double perovskite Sc2MnNiO6 | classical Monte Carlo in a field (on HSE06's couplings and r2SCAN+U's moments) | peak entropy change in 5 T per volume 119.8 mJ/(cm³ K) | peak entropy change in 5 T 23.8 J/(kg K)